First-principles data

Q: What does DFT (r2SCAN) give for La substituting for Y (next to 2 Ir and 4 Te) in Y4IrTe3 [Cmmm, orthorhombic] (1 in every 16 substituted)?
A: The substitution energy E_sub is -0.4 eV.